1. Ni3Cu2Al5 (C2/m): WC (remark: doubtful: it includes the strain energy of another functional's geometry) ΔH_mix relative to AlCu (C2/m) and AlNi (C2/m) -20.45 meV atom⁻¹